r²SCAN run on P substituting for Al at the Σ5 (310)[001] symmetric tilt grain boundary in CsCl-type NiAl, one solute atom per 0.78 nm² (remark: not checked against measurements; the host has moments that may be an artifact) finished: ΔW_sep per solute atom (Rice-Wang), solute at the most stable site of either fracture surface, negative for embrittlement = -0.70 eV, ΔW_sep per unit area with the solute on its preferred fracture surface, at the most stable site = -0.14 J/m^2, surface segregation energy from a substitutional site in bulk NiAl, solute at its most stable site on either fracture surface (negative if bound) = -1.53 eV
harmonic transition-state theory on rev-vdW-DF2 run on reaction MoCl* + H* → Mo* + HCl* on Mo/Si-terminated tetragonal MoSi2(110) (remark: this method missed its lab check on barriers; a lower minimum lies just before the saddle) finished: lg(kf/s⁻¹) at 200 °C, site-normalised, unit coverages = -9.9, lg(kf/s⁻¹) at 300 °C, site-normalised, unit coverages = -6.0, lg(kf/s⁻¹) at 400 °C, site-normalised, unit coverages = -3.2
r²SCAN+rVV10//rev-vdW-DF2 run on reaction 4 RhAl(s) + Rh(acac)3(g) → 2 Al2O3(s) + 5 Rh(s) + 39/4 C(s) + 21/4 CH4(g), acac: acetylacetonate (remark: this method missed its lab check, putting depositions too far uphill) finished: ZPE-uncorrected reaction energy (electronic energies only) = -16.88 eV, thermodynamic driving force as ΔG of reaction at 200 °C, each gas at 1 bar = -18.96 eV, thermodynamic driving force as ΔG of reaction at 300 °C, each gas at 1 bar = -19.31 eV, thermodynamic driving force as ΔG of reaction at 400 °C, each gas at 1 bar = -19.63 eV
HISS run on near-interface V_N, Si3N4 on the polar faces of GaN, 5.5 Å into the amorphous Si3N4 from interface 1, the Ga face, (0001), of GaN against Si3N4, at a site bonded to 3 Si (remark: one site in one model; includes a wider rearrangement of the stack; the defect moves or rebonds away from this site; not converged with the cell's size; the same calculation in HSE06 missed its lab check) finished: thermodynamic charge transition level ε(+1/-1) referenced to the GaN valence band maximum = 2.74 eV
PBE0-D3(BJ)//ωB97X-D3(BJ) run on gas-phase dissociative electron attachment e⁻ + TiCpH2 → TiCpH⁻ + H (remark: not checked against measurements; a ground state's spin is unsure) finished: thermodynamic threshold energy at 0 K = 1.95 eV
DFT-LDA run on Ti-alloyed polar Pca2₁ Hf0.5Zr0.5O2 with Ti on 6.25% of cation sites, clamped to the polar phase's (001) plane at -1% biaxial strain, in its own lowest orientation, one quasi-random Hf15Zr15Ti2O64 cell (remark: not checked against measurements) finished: energy above the polar Pca2_1 film = 0.0 meV per formula unit
HSE run on W on In's site with added H near the interface of amorphous Al2O3 on bixbyite In2O3(001), 0.9 Å into the bixbyite In2O3 from interface 1 (remark: one site in one model; this method missed its lab check) finished: isotropic 183W hyperfine splitting constant of the atom bearing the most spin density, in the +1 charge state = -125.8 MHz
optB88-vdW//rev-vdW-DF2 run on *SiH4 → *SiH3 + *H on N(CH3)2*-precovered Mo(110), 4.5 N(CH3)2* nm⁻², 1.12 nm² cell (remark: not checked against measurements; the layer rearranges into a higher form than its reference, and a lower one may exist; an adsorbed state may be short-lived; it may split as it lands) finished: reaction energy for separately adsorbed reactants and products = -1.20 eV
r²SCAN + defect scattering theory run on NiSi2 (Fm-3m), Co substitutional on Ni (Co_Ni) (remark: not checked against measurements; the real crystal may never be dilute in its defects) finished: dilute-limit defect resistivity per at.% = 1.23 μΩ cm per at.%
LAK on r²SCAN geometries run on amorphous In-Ga-Zn oxide (In:Ga:Zn = 1:2:1), Ga atom (bonded to 4 O at 1.82 to 1.85 Å), defect-free, quenched sample 2 (remark: such values missed their lab check; a learned potential made the glass) finished: gallium-71 quadrupolar coupling C_Q = -5.6 MHz
one-shot HSE06 on r²SCAN+rVV10 orbitals and geometries run on a free-standing (100) film of 6 cation layers cut from β (C2/m) Ga2O3, indexed on a 12.2 × 3.0 × 5.8 Å cell, in-plane lattice relaxed, with areas as cut, bare (remark: not checked against measurements; the k-mesh can miss a band edge) finished: mean electron affinity χ of the two faces, referenced to the bulk conduction band minimum = 4.09 eV
a collision-limit estimate on ωB97M(2)//PBE0-D3(BJ) run on the gas-phase reaction [ZrMe4]2 → 2 ZrMe4 (remark: not checked against measurements; at the collision or kT/h limit) finished: upper bound on log10(k∞/s⁻¹) at 200 °C = 13.0
HSE06 on r²SCAN geometries run on amorphous In-Zn oxide (In:Zn = 1:3), In atom (bonded to 6 O; 2.17 Å from the defect) at an O vacancy (charge 0; the missing O was bonded to 1 In and 3 Zn; nearest metals Zn at 1.8 Å, Zn at 1.8 Å, Zn at 1.8 Å, In at 2.2 Å and Zn at 3.1 Å) (remark: such values missed their lab check, which had only other elements; a learned potential made the glass; includes a lasting rearrangement of the glass) finished: ¹¹⁵In quadrupolar coupling constant C_Q = -148 MHz
PBEsol on rescaled r²SCAN geometries run on Al (Fm-3m), isolated 2.99 nm thick (111) slab, 13 atomic layers, 300 K, current along [10-1] (remark: not checked against measurements) finished: ballistic conductance per unit width G/W = 44.4 G₀/nm, ballistic conductance per unit cross-sectional area = 1.14 ×10¹⁵ S/m², ballistic conductance per area normalized to the bulk value = 0.783, CRTA conductivity divided by the bulk value at identical τ = 0.666
DD-RSH-CAM run on ZrO2 (Pca2_1), Mo substitutional on Zr (Mo_Zr) (remark: less sure for a partly filled d or f shell) finished: acceptor level (1-/0) above Ev = 4.22 eV, acceptor level (1-/0) below Ec = 2.24 eV, double acceptor level (2-/1-) above Ev = 5.86 eV, double acceptor level (2-/1-) below Ec = 0.61 eV
ωB97X-D3(BJ) run on transition state of the gas-phase oxidative addition Pt(CH3)2(cod) + HI → PtH(CH3)2(cod)I, singlet path; cod: 1,5-cyclooctadiene finished: breaking iodine–hydrogen bond distance = 1.87 angstrom, MBO(I–H) for the breaking bond = 0.53, Pt-I distance (forming bond) = 2.90 angstrom, Pt–I Mayer bond order (forming bond) = 0.35, Pt-H distance (forming bond) = 1.70 angstrom, Pt–H Mayer bond order (forming bond) = 0.40
transition-state theory on optB88-vdW//r²SCAN+rVV10 run on clean Ru(0001), reaction Ti(NMe2)4 → C8H23N4Ti* + H* (by C-H scission; Ti(NMe2)4 = tetrakis(dimethylamido)titanium), 1.01 nm² cell, gas at 10 Pa (remark: r2SCAN+rVV10 missed its lab check on sticking probabilities; crowded by its periodic images) finished: activation energy of the reaction from the adsorbed state, from the local Arrhenius slope at 250 °C = 0.35 eV, log10 of the first-order rate constant for reaction of the adsorbed species, in s⁻¹, at 250 °C = 9.7, lg(k_rev/s⁻¹), T = 250 °C = 4.6, log10 of the reaction probability at 250 °C = 0.0
ωB97M-V/SMD//B3LYP-D4 with no outer waters run on aqueous conversion of [WO2F2(OH)2]²⁻ (distorted octahedral, singlet) to [WO3F2]²⁻ (trigonal bipyramidal, singlet), balanced by liquid water (remark: not checked against measurements) finished: standard Gibbs free energy change at 25 °C = 10.2 kJ/mol
r²SCAN run on MnP-structured NiSi(010) on both sides of 3.5 N atoms per square nanometre, listed from the bottom up, close-packed rows parallel (remark: this method missed its lab check; an idealized interface; the parted faces rebuild) finished: W_sep at the weakest cut = 2.70 J/m^2
CCSD(T)//ωB97X-D3(BJ) run on the gas-phase ion-pair formation e⁻ + SeH(NH2) → SeH⁻ + NH2⁺ + e⁻ (remark: not checked against measurements) finished: thermodynamic threshold energy at 0 K = 11.32 eV
LAK on r²SCAN geometries run on a-InGaZnO4 obtained at a quenching rate of 270 K ps⁻¹, In atom (bonded to 6 O at 2.13 to 2.33 Å), defect-free, quenched sample 7 (remark: such values missed their lab check, which had only other elements; a learned potential made the glass) finished: ¹¹⁵In quadrupolar coupling constant C_Q = -181 MHz
HSE06-D3(BJ)//r²SCAN+rVV10 run on non-crystalline Al2O3 with 7.2 surface OH groups per square nanometer, Ge2H6 adsorbed, 1.11 nm² cell (remark: not checked against measurements; includes a surface proton's move; one patch of a glass that a learned potential made; the slab has a lower form) finished: E_ads of the molecule (negative = bound) = -0.76 eV
HSE run on polar orthorhombic (Pca21) HfO2 with N on 3.12% of the anion sites and compensating vacancies on 1.56% of the O sites, stress-free, Hf32O61N2 cell, single domain, axis 1 the long one and 3 along the polarization as counted from fluorite (remark: not checked against measurements) finished: piezoelectric stress coefficient e33 = -0.99 C/m², piezoelectric stress coefficient e31 = -1.57 C/m², piezoelectric stress coefficient e32 = -1.23 C/m², piezoelectric stress coefficient e15 = -0.23 C/m², piezoelectric stress coefficient e24 = 0.53 C/m²
r²SCAN+rVV10 run on HCl on bare germanium(111), (2×2) with adatoms and rest atoms, coverage 0.60 per nm², intact finished: deformation energy of the substrate = 0.02 eV, E(adsorbate in adsorbed geometry) − E(relaxed free adsorbate) = 0.03 eV, interaction energy of the strained adsorbate and surface in the distortion/interaction analysis = -0.36 eV, adsorption energy contribution from nonlocal vdW correlation = -0.10 eV, ΔE_ZPE on adsorption = 0.02 eV, maximum harmonic frequency of the adsorbate = 2329 cm^-1